[PBEsol on HSE06 geometries] wurtzite AlN [P63mc], interstitial N next to interstitial N, charge +1, spin 1/2, about C1 symmetry, nucleus: N with 2 N at 1.34 to 1.40 Å and 2 Al at 1.81 to 2.28 Å, part of the defect and with the most spin: isotropic ¹⁴N hyperfine coupling a = 10.9 MHz, axial ¹⁴N hyperfine coupling b (A∥ = a + 2b) = 22.8 MHz, quadrupole coupling eQVzz/h of ¹⁴N = 4.11 MHz, net spin on the atom (in its Voronoi cell) = 0.386 electrons